| Formula | Space group | Functional | Remark | ω_max(Γ) [1/cm] |
|---|---|---|---|---|
| MoAs | P63/mmc | DFT (PBEsol) | without LO-TO splitting | 314 |